Computed values

formula  symmetry  functional  volume [Å³/atom]
hexagonal ScMoB₄  P6/mmm  DFT (r2SCAN)  9.2
hexagonal Ca₃Pt₂AuAs₃  P-6m2  r2SCAN+rVV10  21.4
Li2WO4·H2O  P1  DFT (PBEsol)  12.2
rhombohedral W₂CoP₃  R-3m  DFT (r2SCAN)  13.7